Calculated properties

According to r2SCAN+rVV10, the reaction Zn-O + H2 → Zn-H + H-O of one molecule with one Zn-O bond in amorphous-phase ZnSnO3 (barrier top at a typical 2.06 Å bond, attacked Zn 5-fold coordinated by O, leaving O bound to 2 Sn and 2 Zn at 104°, 109° and 110° to the bond) (remark: a learned potential made the glass; reducing the cations instead may be far more favourable; the attacked bond doesn't fully break; a higher saddle may lie on the way) has a wavenumber of the imaginary mode with the remaining glass immobilised of 666 cm^-1, a separation between the Zn under attack and the departing O of 2.30 Å, a r(Zn_attacked–H_mol) for the molecule's attacking atom of 2.12 Å, an attacking hydrogen–transferred hydrogen separation of 1.03 Å and a r(leaving O···transferred H) of 1.18 Å.